| Crystal | Space group | System | Method | Remark | Result |
|---|---|---|---|---|---|
| rhombohedral Zr5Al2C3 | R-3m, no. 166 | - | PET-MAD-S 1.6 (machine-learned potential) | - | min. optical phonon freq. at Γ (imag. as negative) 59.54 cm-1 |
| MnFe | P4/mmm | - | DFT (PBE) | doubtful | min. optical phonon freq. at Γ (imag. as negative) 163.7 cm-1 |
| monoclinic Ag2AsO3F | C2/c, no. 15 | - | DFT (PBEsol) | - | min. optical phonon freq. at Γ (imag. as negative) 21.04 cm-1 |
| tetragonal CoPd2Si6 | I4/mmm, no. 139 | - | PET-OMat-S (machine-learned potential) | - | min. optical phonon freq. at Γ (imag. as negative) 73.80 cm-1 |
| rhombohedral ordered Ge0.75Si0.25 | R3m, no. 160 | - | GFN1-xTB (tight binding) | - | min. optical phonon freq. at Γ (imag. as negative) 57.32 cm-1 |
| LaScBi2O6 | R3 | - | DFT (PBE) | - | min. optical phonon freq. at Γ (imag. as negative) 69.49 cm-1; direction-averaged optical dielectric constant 5.816; orientationally averaged refractive index in the long-wavelength limit 2.412; refractive index difference ne − no -0.065 |
| cubic TaZn2 | Fd-3m, no. 227 | - | DFT (PBE) | - | min. optical phonon freq. at Γ (imag. as negative) 91.51 cm-1 |
| hexagonal YSeH | P-6m2, no. 187 | uniaxial strain ε = +2.4% along [11-20] | PET-OMAD-S+D3(BJ) (machine-learned potential) | - | min. optical phonon freq. at Γ (imag. as negative) 201.2 cm-1 |
| ordered GaTe0.5Se0.5 | - | ultrathin sheet, uniaxial strain of +4.5% parallel to the shortest primitive vector | PET-OMat-S+D3(BJ) (machine-learned potential) | - | min. optical phonon freq. at Γ (imag. as negative) 45.01 cm-1 |
| 2H-InAs | - | +2.4% (11-20) biaxial strain | SevenNet-l3i5 (machine-learned potential) | - | min. optical phonon freq. at Γ (imag. as negative) 49.04 cm-1 |
| SiGe | Cm | +0.8% biaxial strain in the (010) plane | DFT (PBE) | - | min. optical phonon freq. at Γ (imag. as negative) 89.36 cm-1 |
| orthorhombic PtRu6CuAl8 | Pmmm, no. 47 | - | SevenNet-l3i5 (machine-learned potential) | - | min. optical phonon freq. at Γ (imag. as negative) 51.76 cm-1 |
| orthorhombic CaMgAsI | Pmm2, no. 25 | - | PET-OMat-S+D3(BJ) (machine-learned potential) | - | min. optical phonon freq. at Γ (imag. as negative) 23.74 cm-1 |
| SnSb2S2Te2 | - | ultrathin sheet, both in-plane lattice constants changed by -1% | DFT (PBEsol) | - | min. optical phonon freq. at Γ (imag. as negative) 30.39 cm-1 |
| cubic ordered InSb0.25P0.75 | P-43m, no. 215 | - | SevenNet-l3i5 (machine-learned potential) | - | min. optical phonon freq. at Γ (imag. as negative) 62.28 cm-1 |
| wurtzite InN | P63mc, no. 186 | +0.5% (11-20) biaxial strain | GFN1-xTB (tight binding) | - | min. optical phonon freq. at Γ (imag. as negative) 68.11 cm-1 |
| trigonal Cd3ZnSe2Te2 | P3m1, no. 156 | - | SevenNet-l3i5+D3(BJ) (machine-learned potential) | - | min. optical phonon freq. at Γ (imag. as negative) 23.75 cm-1 |
| tetragonal ZrSiS | P4/nmm, no. 129 | +1.6% (110) biaxial strain | DFT (PBEsol) | - | min. optical phonon freq. at Γ (imag. as negative) 129.2 cm-1 |
| PtS2 | - | ultrathin sheet, at the lattice parameters of PtSe2 | DFT (PBEsol) | - | min. optical phonon freq. at Γ (imag. as negative) 278.7 cm-1 |
| MgNi2O3 | P-3m1 | -3% biaxial strain in the (0001) plane, other dimensions held | rigid-ion Morse (force field) | - | min. optical phonon freq. at Γ (imag. as negative) 170.7 cm-1 |
| SrGa2 | P6/mmm | -4.5% uniaxial strain along [1-100] | PET-MAD-S 1.6 (machine-learned potential) | - | min. optical phonon freq. at Γ (imag. as negative) 91.13 cm-1 |
| delafossite CuInO2 | - | - | PBEsol+D3 | - | min. optical phonon freq. at Γ (imag. as negative) 114.2 cm-1 |
| trigonal ZnHgSeTe | P3m1, no. 156 | - | DFT (PBE) | - | min. optical phonon freq. at Γ (imag. as negative) 29.03 cm-1 |
| monoclinic InGaAlN3 | Cm, no. 8 | - | PET-OMAD-S (machine-learned potential) | - | min. optical phonon freq. at Γ (imag. as negative) 85.82 cm-1 |